DFT results

* hexagonal BAs (boron arsenide) (space group P6$_{3}$/mmc, hexagonal): r2SCAN+rVV10 (remark: doubtful: two programs disagree under rev-vdW-DF2) lattice parameter c 7.481 angstrom